Calculated properties

Formula  Symmetry  Case  Method  ε(0)
Zn3BeTe2S2  C2, No. 5  -  GGA-PBEsol  10.3
AlMg2NaTe4  I-42m, No. 121  pressurized to 1.5 GPa  GGA-PBEsol  8.4